First-principles data

N on Si's site near the interface of SiO2 on Si(001) (model 3), 7.3 Å into the Si from interface 1
functional: HSE06
remark: one site in one model; shallow levels aren't counted
stable charge state at the Si VBM: 1 e
stable charge q with the Fermi energy at the bottom of the Si conduction band: -1 e

silicon vacancy near the interface of HfO<sub>2</sub>/SiO<sub>2</sub> on the (110) surface of Si, in Si, 4.4 Å from interface 1 (upper Si(110) face in contact with SiO<sub>2</sub>), site coordinated by 4 Si
functional: HSE06
remark: one site in one model; shallow levels aren't counted; a nearby site is lower; a lower state of another sort isn't counted
stable charge state at the Si VBM: 1 e
stable charge q with the Fermi energy at the bottom of the Si conduction band: -2 e